Calculated properties

formula & symmetry & system & functional & remark & Huang–Rhys factor S for relaxation in charge state +2 from the geometry of charge state +1 & effective phonon energy ħΩ in charge state +2, along the +2/+1 configuration coordinate [meV] & Huang–Rhys factor S for relaxation in charge state +1 from the geometry of charge state +2 & effective phonon energy ħΩ in charge state +1, along the +2/+1 configuration coordinate [meV] & luminescence band width at 0 K for capture of an electron by the defect with charge +2 [eV] \\
\hline
α-Al2O3 & R-3c, #167 & substitutional sulfur on the oxygen site, net spin 0 μB at charge +2 and 1 μB at charge +1 & DD-r²SCAN & one charge is never the lowest (negative U); a lower electronic state was found; one vibration describes it poorly; such values missed their lab check & 33 & 79 & 87 & 39 & 0.98 \\